Calculated properties

[DFT-r2SCAN] Re substituting for Mo at the Σ5 (310)[001] symmetric tilt grain boundary in bcc Mo, 1 Re atom per 0.31 nm² of GB, loaded normal to the GB at 0 K, lateral dimensions fixed, 52-site bicrystal, minimum width 5.2 Å, GB spacing 13 Å, strain relative to the clean bicrystal length, tension positive (remark: not fully relaxed): normal stress (at 15% strain) = 19.2 GPa
[DFT-PBEsol] perfect crystal of fcc Cu, tensile test along the (210) normal at 0 K with fixed in-plane lattice parameters and no shear, slip prevented by using the smallest cell, tension taken as positive: normal stress (at 18% strain) = 21.2 GPa, normal stress (at 21% strain) = 22.2 GPa, normal stress (at 24% strain) = 22.9 GPa, normal stress (at 27% strain) = 23.3 GPa, normal stress (at 30% strain) = 23.5 GPa, normal stress (at 33% strain) = 23.6 GPa